Simulation summary

Compound  Space group  Case  Method  Theoretical minimum vertical band gap [eV]
Ga4TeSe2S  R3m, no. 160  +4.5% (0001) biaxial strain  PBE+D3(BJ)  0.423
Ge5SiN8  F-43m  -3% biaxial strain in the (001) plane, other dimensions held  HSE06@PBE  3.093